the reaction cyclo[C(CH3)CCCHCH(O)]* + O* → cyclo[C(CH2)CCCHCH(O)]* + OH* on Ir(100) by RPBE//rev-vdW-DF2 (remark: not checked against measurements) -> energy of reaction with all species adsorbed separately -0.02 eV
reaction tmeda* → CH3N(CH2)CH2CH2N(CH3)CH3* + H* on Al-terminated Ni2Al3(10-11), tmeda: tetramethylethylenediamine by rev-vdW-DF2 (remark: not checked against measurements) -> energy of reaction with all species adsorbed separately -0.51 eV
CHCHCCCHCHCC* dissociation to CCHCCCHCHCC* + H* at the (100) surface of rhodium by r²SCAN+rVV10//rev-vdW-DF2 (remark: not checked against measurements) -> energy of reaction with all species adsorbed separately 0.02 eV
surface reaction Ni(CH2CHCH2)2* + H* → Ni(CH2CHCH2)* + CH3CHCH2* on the Al-terminated NiAl(100) surface by rev-vdW-DF2 (remark: this method puts whole depositions too far uphill) -> energy of reaction with all species adsorbed separately -0.81 eV
reaction HI* → H* + I* on Mo(110) precovered with 2.3 (Cp) per nm², 1.75 nm² cell by optB88-vdW//rev-vdW-DF2 (remark: not checked against measurements) -> energy of reaction with all species adsorbed separately -2.54 eV
COOH(ads) → CO2(ads) + H(ads) on Al/Cu-terminated η2-CuAl(001) in the b < c < a axis setting by r²SCAN+rVV10//rev-vdW-DF2 (remark: not checked against measurements) -> energy of reaction with all species adsorbed separately -0.45 eV
reaction Hf(CH3)2Cp2* → Hf(cyclo[CCHCHCHCH])(CH3)2(Cp)* + H* on Hf/N-terminated HfN(100) by RPBE//rev-vdW-DF2 (remark: this method puts whole depositions too far uphill; an adsorbed state has a lower form, perhaps behind a barrier) -> energy of reaction with all species adsorbed separately -0.59 eV
the reaction C2H2* → 2 CH* on Co/Si-terminated CoSi2(110) by r²SCAN+rVV10//rev-vdW-DF2 (remark: not checked against measurements) -> energy of reaction with all species adsorbed separately 0.06 eV
clean β-Si3N4(10-10) surface, etch step CH2F2(g) → CH2F (on 1 N) + F (on 1 Si), with the surface's N-Si parted (CH2F2 breaking its C-F bond), 1.32 nm² cell by rev-vdW-DF2//r²SCAN+rVV10 (remark: not checked against measurements) -> relative energy of the product (separated reactants = 0) -4.62 eV
AlCl2I* dissociating to AlClI* + Cl* on Al/Cu-terminated θ-CuAl2(101) by optB88-vdW//rev-vdW-DF2 (remark: this method puts whole depositions too far uphill) -> energy of reaction with all species adsorbed separately 0.03 eV
otherwise clean Si(001)-2×1 with rebonded SB steps, reaction Br* + H* → HBr(g) (recombinative desorption) at the two atoms of the upper terrace's last dimer (Si-Br and Si-H), 4.73 nm² cell by HSE06-D3(BJ)//r²SCAN+rVV10 (remark: not checked against measurements; other bonds change too; the steps were kept buckled, though a level form with spins is lower in some methods) -> reaction energy to the separated products 2.89 eV
reaction AlF* → Al* + F* on Al-terminated D023-ZrAl3(110) by optB88-vdW//rev-vdW-DF2 (remark: this method puts whole depositions too far uphill) -> energy of reaction with all species adsorbed separately -0.28 eV